First-principles data

Hf4O, (010) surface slab, ≈14 Å thick, Hf → Zr substitution at the outermost Hf sites by hybrid DFT (HSE06) => density of states within about 0.2 eV of the Fermi energy 0.518 states/eV per atom
CaPtZnAl2(1 0 0) surface [I4mm], t_film = 10.3 Å by DFT (r2SCAN) => density of states within about 0.2 eV of the Fermi energy 0.541 states/eV per atom
Ir5Al6(0 0 1) surface [Immm], t_film = 6.3 Å by DFT (r2SCAN) => density of states within about 0.2 eV of the Fermi energy 0.343 states/eV per atom
Ti4MnSe8(0 0 1) surface [F-43m], t_film = 15.5 Å by DFT (r2SCAN) => density of states within about 0.2 eV of the Fermi energy 0.448 states/eV per atom, spin polarisation near the Fermi level 88.22 %, maximum spin magnetic moment on a single atom 4.369 μ_B
FeAl6Si2(10-10) surface [P-62m], t_film = 11.5 Å by DFT-PBEsol => density of states within about 0.2 eV of the Fermi energy 0.290 states/eV per atom
Pt2NiCu5(11-20) surface [R3m], t_film = 5.3 Å by DFT (r2SCAN) => density of states within about 0.2 eV of the Fermi energy 0.488 states/eV per atom, spin polarisation near the Fermi level -25.33 %, maximum spin magnetic moment on a single atom 1.132 μ_B
CuInSn [F-43m] by DFT (r2SCAN) => density of states within about 0.2 eV of the Fermi energy 0.341 states/eV per atom, Fermi velocity averaged over the Fermi surface 11.81 10⁵ m/s
V3N2(0001) surface [R-3c], t_film = 7.1 Å by hybrid DFT (HSE06) => density of states within about 0.2 eV of the Fermi energy 0.500 states/eV per atom